First-principles data

## (110)-oriented intermetallic Au2AgZn surface in P4/mmm, 8.5 Å slab
PBEsol results
surface energy γ: 1.1 J m⁻²

## CuAgGeS3 in P1
BEEF-vdW results
remark: doubtful: it includes the strain energy of another functional's geometry
ΔE_mix vs. Cc Cu2GeS3 and Cc Ag2GeS3: 8.502 meV atom⁻¹

## (11-20)-oriented ScHf3C2S2 surface in P3m1, 6.7 Å slab
PBEsol results
work function: 3.5 eV

## (110)-oriented intermetallic MgScHfFe surface in P4mm, 4.3 Å slab
HSE06 results
theoretical band gap Eg: 0.0 eV

## PdNiAuIn in Pmmm, neutral Ni-on-In antisite, 32-atom cell, from the pure elements
r2SCAN results
E_form: 1.8 eV

## potassium scandium indium bromide (KScIn2Br6) in R3, neutral point defect v_In (site 1 of 2), 30 atoms per supercell, pure elements as reference
MS0 results
remark: doubtful: it includes the strain energy of another functional's geometry
E_form: 1.1 eV

## (001)-oriented intermetallic In4Bi surface in C2/m, 5.5 Å slab
HSE06 results
remark: doubtful: it includes the strain energy of another functional's geometry
surface energy γ: 0.3 J m⁻²

## (100)-oriented SnGe4C surface in I-4m2, slab thickness 5.7 Å, H-passivated
HISS results
theoretical band gap Eg: 0.7 eV

## InNiBi in F-43m, Pt substituting for Ni, 1 in 8
TM results
near-Fermi-level density of states (DOS, window half-width ≈ 0.4 eV): 0.463 states/eV per atom

## potassium lithium bromide (K2Li3Br5) in C2/m, (010) face, 4.2 Å slab
HISS results
theoretical band gap Eg: 6.1 eV

## intermetallic Zr3RhCu2Al3 in P31m, neutral point defect v_Al, 27-atom host supercell
PBEsol results
near-Fermi-level density of states (DOS, window half-width ≈ 0.4 eV): 0.776 states/eV per atom

## ZrCl2I2 in P2/c, point defect Se_Cl, 1 out of 12
LDA results
theoretical widest band gap in the vicinity of the Fermi level: 1.360 eV
theoretical HOMO-LUMO gap: 0.222 eV